Task: estimate the r²SCAN+rVV10 result for CF3COOH adsorbed on hydroxylated monoclinic HfO2(-111), with 2.3 terminal OH and 2.3 bridging OH per nm² (coverage 0.76 per nm², intact) (remark: at best metastable, as a reacted form is lower in r2SCAN+rVV10; a bond of the surface opens).
Answer: shortest bond from adsorbate O to surface Hf 2.07 Å, shortest bond from adsorbate C to surface O 1.42 Å, shortest hydrogen bond (O-H···O), adsorbate H to acceptor 1.64 Å, largest C-O bond length change upon adsorption 0.126 Å, largest O-H bond length change upon adsorption 0.041 Å and largest C-F bond length change upon adsorption 0.009 Å